Simulation summary

HSE gives a Nb<sub>Zr</sub>-Hf<sub>Zr</sub> pair in m-O<sub>2</sub>Zr (charge -1, spin 1, about C1 symmetry, nucleus: O with 3 Zr at 2.13 to 2.24 Å and 1 Nb at 2.21 Å, 2.21 Å from the atom with the most spin) a principal ¹⁷O hyperfine value (smallest in size) of 1.44 MHz, a principal ¹⁷O hyperfine value (middle in size) of -3.83 MHz, a principal ¹⁷O hyperfine value (largest in size) of 4.30 MHz and a core-polarization part of the isotropic ¹⁷O hyperfine coupling of 1.00 MHz.
HSE predicts that a Sn<sub>Si</sub>-P<sub>Si</sub> pair in alpha-quartz O<sub>2</sub>Si (P3<sub>2</sub>21) (charge 0, spin 1/2, about C1 symmetry, nucleus: O with 2 Si at 1.61 to 1.62 Å, 3.33 Å from the atom with the most spin) has a principal ¹⁷O hyperfine value (smallest in size) of -15.8 MHz, a principal ¹⁷O hyperfine value (middle in size) of -15.9 MHz, a principal ¹⁷O hyperfine value (largest in size) of -21.7 MHz and a core-polarization part of the isotropic ¹⁷O hyperfine coupling of 1.10 MHz.
HSE predicts that N on O's site next to Ti on Hf's site in monoclinic HfO2 (P21/c) (charge 0, spin 1/2, on the O site with 3 Hf at a mean 2.08 Å, about C1 symmetry, nucleus: O with 3 Hf at 2.02 to 2.16 Å, 2.81 Å from the atom with the most spin) (remark: this charge is never the stable one) has a principal ¹⁷O hyperfine value (smallest in size) of -4.52 MHz, a principal ¹⁷O hyperfine value (middle in size) of -4.79 MHz, a principal ¹⁷O hyperfine value (largest in size) of -18.7 MHz and a core-polarization part of the isotropic ¹⁷O hyperfine coupling of 3.75 MHz.
HSE predicts that Ti on Mg's site next to a vacancy of O in MgO (Fm-3m) (charge +1, spin 1/2, about C2v symmetry, nucleus: O with 5 Mg at 2.11 to 2.12 Å and 1 Ti at 2.13 Å, 2.13 Å from the atom with the most spin) has a principal ¹⁷O hyperfine value (smallest in size) of 0.39 MHz, a principal ¹⁷O hyperfine value (middle in size) of 1.71 MHz, a principal ¹⁷O hyperfine value (largest in size) of -7.97 MHz and a core-polarization part of the isotropic ¹⁷O hyperfine coupling of 1.58 MHz.
HSE gives a Si<sub>Al</sub>-Ge<sub>Al</sub> pair in corundum (Al<sub>2</sub>O<sub>3</sub>) (charge +1, spin 1/2, about C1 symmetry, nucleus: O with 3 Al at 1.85 to 1.98 Å and 1 Ge at 1.95 Å, 1.95 Å from the atom with the most spin) (remark: this charge is never the stable one) a principal ¹⁷O hyperfine value (smallest in size) of -129 MHz, a principal ¹⁷O hyperfine value (middle in size) of -129 MHz, a principal ¹⁷O hyperfine value (largest in size) of -192 MHz and a core-polarization part of the isotropic ¹⁷O hyperfine coupling of 15.3 MHz.
HSE predicts that Ir<sub>Ge</sub> in rutile GeO<sub>2</sub> (charge 0, spin 1/2, about D2h symmetry, nucleus: O with 2 Ge at 1.86 to 1.89 Å and 1 Ir at 1.97 Å, 1.97 Å from the atom with the most spin, mean of 4 alike) has a principal ¹⁷O hyperfine value (smallest in size) of 2.52 MHz, a principal ¹⁷O hyperfine value (middle in size) of 3.42 MHz, a principal ¹⁷O hyperfine value (largest in size) of -15.0 MHz and a core-polarization part of the isotropic ¹⁷O hyperfine coupling of 4.12 MHz.
HSE gives a Li<sub>Ga</sub>-Fe<sub>Ga</sub> pair in monoclinic Ga<sub>2</sub>O<sub>3</sub> (charge -1, spin 2, on the Ga site with 4 O at a mean 1.84 Å and the Ga site with 6 O at a mean 2.00 Å, about C1 symmetry, nucleus: O with 1 Fe at 1.70 Å, 1 Ga at 2.03 Å and 1 Li at 2.09 Å, 1.7 Å from the atom with the most spin) a principal ¹⁷O hyperfine value (smallest in size) of -16.0 MHz, a principal ¹⁷O hyperfine value (middle in size) of 16.2 MHz, a principal ¹⁷O hyperfine value (largest in size) of -26.4 MHz and a core-polarization part of the isotropic ¹⁷O hyperfine coupling of 3.14 MHz.
HSE predicts that a H<sub>i</sub>-H<sub>i</sub> pair in C-type O<sub>3</sub>Y<sub>2</sub> (charge +1, spin 1/2, about C1 symmetry, nucleus: O with 4 Y at 2.21 to 2.33 Å, 2.55 Å from the atom with the most spin) (remark: this charge is never the stable one) has a principal ¹⁷O hyperfine value (smallest in size) of -2.99 MHz, a principal ¹⁷O hyperfine value (middle in size) of -3.07 MHz, a principal ¹⁷O hyperfine value (largest in size) of -29.0 MHz and a core-polarization part of the isotropic ¹⁷O hyperfine coupling of 7.19 MHz.
HSE predicts that N on O's site next to Sc on Hf's site in HfZrO4 (Pc) (polar orthorhombic phase, Hf and Zr in alternate (001) planes, charge +3, spin 1/2, on the O site with 2 Hf and 1 Zr at a mean 2.11 Å, about C1 symmetry, nucleus: O with 2 Hf at 2.12 to 2.21 Å and 2 Zr at 2.14 to 2.30 Å, 2.53 Å from the atom with the most spin) has a principal ¹⁷O hyperfine value (smallest in size) of -2.23 MHz, a principal ¹⁷O hyperfine value (middle in size) of -2.33 MHz, a principal ¹⁷O hyperfine value (largest in size) of -12.0 MHz and a core-polarization part of the isotropic ¹⁷O hyperfine coupling of 2.31 MHz.